When amorphous Ge45Te35Se20 is calculated with r2SCAN with HSE06's shift (remark: a learned potential made the glass), the refractive index at 1550 nm is 4.401. When amorphous Si33Te67 is calculated with r2SCAN with HSE06's shift (remark: a learned potential made the glass), the refractive index at 1550 nm is 2.893. We ran r2SCAN with HSE06's shift on amorphous gallium-silicon-selenium-sulfur (14 at.% Ga, 12 at.% Si, 29 at.% Se and 45 at.% S) (remark: a learned potential made the glass) and found that its refractive index at 1550 nm is 2.230. When amorphous germanium-arsenic-sulfur (20 at.% Ge, 8 at.% As and 72 at.% S) is calculated with r2SCAN with HSE06's shift (remark: a learned potential made the glass), the refractive index at 1550 nm is 2.097. When amorphous arsenic-selenium-sulfur (23 at.% As, 37 at.% Se and 40 at.% S) is calculated with r2SCAN with HSE06's shift (remark: a learned potential made the glass), the refractive index at 1550 nm is 2.512. We ran r2SCAN with HSE06's shift on amorphous antimony-selenium-sulfur (40 at.% Sb, 23 at.% Se and 37 at.% S) (remark: a learned potential made the glass) and found that its refractive index at 1550 nm is 2.981. When amorphous germanium-selenium-sulfur (7 at.% Ge, 43 at.% Se and 50 at.% S) is calculated with r2SCAN with HSE06's shift (remark: a learned potential made the glass), the refractive index at 1550 nm is 2.254. When a-Ge$_{2}$Si$_{5}$Te$_{3}$ is calculated with r2SCAN with HSE06's shift (remark: a learned potential made the glass), the refractive index at 1550 nm is 4.029.